Simulation summary

With r²SCAN+U, we obtain for ZnMnSnF6 (space group P-31c) an opposite-spin valence band edge below the VBM of 0.59 eV and an opposite-spin CBM relative to the overall CBM of 0.21 eV.
Calculations on Mg4CdS5 (space group I-4m2) with DFT-r2SCAN yield an elastic tensor component C11 of 94.1 GPa, an elastic tensor component C12 of 33.5 GPa, an elastic tensor component C13 of 52.6 GPa, an elastic tensor component C33 of 73.4 GPa, an elastic tensor component C44 of 30.4 GPa and an elastic tensor component C66 of 11.4 GPa.